First-principles data

Calculations on a vanadium-for-silicon substitution adjacent to a chlorine-for-carbon substitution in 4H-carborundum (#186) (4H, q = +2, S = 1, kk configuration (quasi-cubic C and Si sites), C3v symmetry) with DD-PBE0 on HSE06 geometries yield a total spin-up minus spin-down population of the C atoms of 0.10 electrons, a total spin-up minus spin-down population of the Cl atoms of 0.04 electrons, a total spin-up minus spin-down population of the Si atoms of 0.13 electrons and a total spin-up minus spin-down population of the V atoms of 1.73 electrons.
With DD-PBE0 on HSE06 geometries, we obtain for substitutional zinc (Zn_C) in cubic diamond (carbon) (q = -1, S = 1/2, approximately C_3v symmetry) a total spin-up minus spin-down population of the C atoms of 0.86 electrons and a total spin-up minus spin-down population of the Zn atoms of 0.14 electrons.
Calculations on a zirconium–carbon defect pair (Zr_Hf–C_O) in polar orthorhombic hafnium dioxide (#29) (-1 charge state, spin-1/2, at the O site with 4 Hf neighbors at an average distance of 2.18 Å, near-C1 symmetry) with PBEsol on HSE06 geometries (remark: this charge is never the stable one; the electron may be partly the host's own) yield a total spin-up minus spin-down population of the C atoms of 0.61 electrons, a total spin-up minus spin-down population of the Hf atoms of 0.07 electrons, a total spin-up minus spin-down population of the O atoms of 0.25 electrons and a total spin-up minus spin-down population of the Zr atoms of 0.07 electrons.
Calculations on C on Si's site next to Hf on Si's site in alpha-quartz SiO2 (P3221) (charge +1, spin 1/2, about C1 symmetry) with PBEsol on HSE06 geometries yield a total spin-up minus spin-down population of the C atoms of 0.00 electrons, a total spin-up minus spin-down population of the Hf atoms of 0.00 electrons, a total spin-up minus spin-down population of the O atoms of 1.01 electrons and a total spin-up minus spin-down population of the Si atoms of -0.01 electrons.